HSE06 hybrid DFT predicts that an O vacancy near the interface of monoclinic HfO2(001) on amorphous SiO2 (0.6 Å into the amorphous SiO2 from interface 1, at a site bonded to 1 Hf + 1 Si) (remark: one site in one model; this method missed its lab check; includes rebonding) has a vertical level above the valence band of monoclinic HfO2, charge -1 to 0 of 4.45 eV, a lattice relaxation energy following the vertical -1 → 0 transition of 1.09 eV and a 1D configuration coordinate offset ΔQ, charge states 0/-1 of 8.0 amu^½ Å.